Simulation summary

## Zr2TiCo3Cu6 (space group Fmmm, orthorhombic)
r2SCAN+rVV10 results
cell volume per atom: 12.8 Å³/atom